DFT results

[r²SCAN+rVV10] Li2Rh2C (space group P4/mmm): density = 6.11 g/cm³, energy above competing phases = -28 meV/atom, cohesive energy = 4.67 eV/atom, states at Fermi level = 0.39 per eV per atom
[r²SCAN+rVV10] rhombohedral MgCdO2 (space group R-3m): density = 6.33 g/cm³, energy above competing phases = 59 meV/atom, cohesive energy = 4.32 eV/atom
[r²SCAN+rVV10] TlIn9Sn2 (space group P6/mmm): density = 7.70 g/cm³, energy above competing phases = 37 meV/atom, cohesive energy = 2.73 eV/atom, states at Fermi level = 0.43 per eV per atom
[DFT (r2SCAN)] orthorhombic Mg2TaN3 (space group Cmc2_1): density = 5.70 g/cm³, cohesive energy = 5.56 eV/atom
[rev-vdW-DF2] 3R-MoSe2: density = 6.86 g/cm³, energy above competing phases = -265 meV/atom; vs expt.: MoSe2 (P63/mmc): density 6.9 g/cm³
[DFT (r2SCAN)] monoclinic Pd4CuIn (space group C2/m): density = 11.03 g/cm³, energy above competing phases = 70 meV/atom, cohesive energy = 4.09 eV/atom, states at Fermi level = 0.33 per eV per atom
[r²SCAN+rVV10] triclinic Fe2(CH4N2S)2(NO)4(S2O3) (space group P-1): density = 2.15 g/cm³, energy above competing phases = 337 meV/atom, cohesive energy = 4.12 eV/atom
[DFT (r2SCAN)] orthorhombic NbFeBe (space group Imma): density = 7.04 g/cm³, energy above competing phases = 38 meV/atom, cohesive energy = 5.08 eV/atom, states at Fermi level = 0.67 per eV per atom
[DFT (r2SCAN)] hexagonal ErPdZn (space group P-62m): density = 9.94 g/cm³, energy above competing phases = 14 meV/atom, states at Fermi level = 0.69 per eV per atom
[r²SCAN+rVV10] monoclinic Na3SnTaSi3O12 (space group Cc): density = 4.20 g/cm³, energy above competing phases = 31 meV/atom, cohesive energy = 5.90 eV/atom
[DFT (r2SCAN)] Ni2NbSn (space group Fm-3m): density = 9.40 g/cm³, energy above competing phases = 88 meV/atom, cohesive energy = 4.95 eV/atom, states at Fermi level = 0.51 per eV per atom; vs expt.: density 9.34 g/cm³ (AlCu2Mn type, powder, X-ray density)
[DFT (r2SCAN)] trirutile CuTa2O6: density = 8.47 g/cm³, energy above competing phases = 43 meV/atom, cohesive energy = 6.63 eV/atom
[DFT (r2SCAN)] triclinic Ra2Sb2O7 (space group P-1): density = 6.42 g/cm³, energy above competing phases = 162 meV/atom, cohesive energy = 4.58 eV/atom
[DFT (r2SCAN)] monoclinic Ba8MnNb7O28 (space group Cm): density = 4.22 g/cm³, energy above competing phases = 111 meV/atom, cohesive energy = 6.25 eV/atom
[r²SCAN+D4] rhombohedral BiGeTe3 (space group R-3): density = 6.42 g/cm³
[DFT (r2SCAN)] tetragonal Ho5BTe4 (space group I4): density = 8.28 g/cm³, energy above competing phases = 38 meV/atom, states at Fermi level = 0.39 per eV per atom
[DFT (r2SCAN)] trigonal LuHf20Ag3Sn12 (space group P-31m), spin-unpolarized: density = 11.97 g/cm³, cohesive energy = 5.33 eV/atom, states at Fermi level = 0.689 per eV per atom
[DFT (r2SCAN)] ScSi2 (space group I41/amd): density = 3.32 g/cm³, energy above competing phases = 76 meV/atom, cohesive energy = 4.96 eV/atom, states at Fermi level = 0.40 per eV per atom
[DFT (r2SCAN)] tetragonal NdZnAsO (space group P4/nmm): density = 6.77 g/cm³, energy above competing phases = -92 meV/atom
[DFT (r2SCAN)] orthorhombic GdRhIn2 (space group Cmcm): density = 9.30 g/cm³, energy above competing phases = -19 meV/atom, cohesive energy = 4.27 eV/atom, states at Fermi level = 0.49 per eV per atom
[DFT (r2SCAN)] tetragonal Pd5Ag2Bi (space group I4/mmm): density = 11.91 g/cm³, energy above competing phases = -7 meV/atom, states at Fermi level = 0.43 per eV per atom
[DFT (r2SCAN)] hexagonal Nb5S8 (space group P6_3/mmc): density = 4.89 g/cm³, energy above competing phases = -7 meV/atom, cohesive energy = 5.62 eV/atom, states at Fermi level = 0.32 per eV per atom
[r²SCAN+rVV10] tetragonal BeCN2 (space group I-4m2): density = 2.17 g/cm³, energy above competing phases = 73 meV/atom, cohesive energy = 5.87 eV/atom
[r²SCAN+rVV10] orthorhombic CaNb2O4 (space group Pbcm): density = 5.52 g/cm³, energy above competing phases = -78 meV/atom, cohesive energy = 6.83 eV/atom
[DFT (r2SCAN)] monoclinic AuRuTe4 (space group P2/m), spin-unpolarized: density = 8.24 g/cm³, cohesive energy = 3.32 eV/atom, states at Fermi level = 0.403 per eV per atom
[DFT (r2SCAN)] rhombohedral Ru2Pt (space group R-3m): density = 15.59 g/cm³, energy above competing phases = 26 meV/atom, cohesive energy = 6.09 eV/atom, states at Fermi level = 1.15 per eV per atom
[DFT (r2SCAN)] tetragonal Co8Ni (space group I4/mmm): density = 9.04 g/cm³, energy above competing phases = 18 meV/atom, cohesive energy = 4.71 eV/atom, states at Fermi level = 0.75 per eV per atom
[DFT (r2SCAN)] Ti3TaGa2N2 (space group P3m1): density = 7.80 g/cm³, energy above competing phases = 59 meV/atom, cohesive energy = 5.84 eV/atom, states at Fermi level = 0.45 per eV per atom
[r²SCAN+rVV10] trigonal Cd5TeSe4 (space group P3m1): density = 5.64 g/cm³, energy above competing phases = 12 meV/atom, cohesive energy = 2.66 eV/atom
[r²SCAN+rVV10] Ruddlesden-Popper Sr2HfO4, spin-unpolarized: density = 6.57 g/cm³, cohesive energy = 6.63 eV/atom
[r²SCANh] orthorhombic Ir2Ga (space group Pnma): density = 18.01 g/cm³, energy above competing phases = 77 meV/atom
[r²SCAN+rVV10] tetragonal Ca3TlBi2 (space group P4/mmm): density = 6.89 g/cm³, energy above competing phases = 133 meV/atom, cohesive energy = 3.10 eV/atom, states at Fermi level = 0.55 per eV per atom